With r2SCAN+rVV10 shifted to the HSE06 gap, we obtain for C12H14B2F8N2 [P2_1/c, No. 14] a photon energy at which the direct absorption coefficient reaches 1 μm⁻¹ of 4.03 eV, a calculated onset–gap separation (E_onset − E_gap) of 0.00 eV, a photon energy at which the direct absorption coefficient reaches 10 μm⁻¹ of 4.04 eV, an α_direct at λ = 589 nm of 0.00 per μm and a photovoltaic efficiency limit of a 0.5 μm film from direct optical transitions of 0.0 %. Calculations on Rb2NaPuOF5 [I4mm] with r2SCAN shifted to the HSE06 gap yield a photon energy at which the direct absorption coefficient reaches 1 μm⁻¹ of 4.05 eV, a calculated onset–gap separation (E_onset − E_gap) of 0.38 eV, a photon energy at which the direct absorption coefficient reaches 10 μm⁻¹ of 6.02 eV, an α_direct at λ = 589 nm of 0.00 per μm and a photovoltaic efficiency limit of a 0.5 μm film from direct optical transitions of 0.2 %. With r2SCAN+U+rVV10 shifted to the HSE06 gap, we obtain for C2H6NiO6 [P2_1/c, No. 14] a photon energy at which the direct absorption coefficient reaches 1 μm⁻¹ of 6.04 eV, a calculated onset–gap separation (E_onset − E_gap) of 0.01 eV, a photon energy at which the direct absorption coefficient reaches 10 μm⁻¹ of 6.71 eV, an α_direct at λ = 589 nm of 0.00 per μm and a photovoltaic efficiency limit of a 0.5 μm film from direct optical transitions of 0.0 %. Calculations on ScAgP2O7 [C2, No. 5] with r2SCAN shifted to the HSE06 gap yield a photon energy at which the direct absorption coefficient reaches 1 μm⁻¹ of 5.36 eV, a calculated onset–gap separation (E_onset − E_gap) of 0.40 eV, a photon energy at which the direct absorption coefficient reaches 10 μm⁻¹ of 6.47 eV, an α_direct at λ = 589 nm of 0.00 per μm and a photovoltaic efficiency limit of a 0.5 μm film from direct optical transitions of 0.0 %.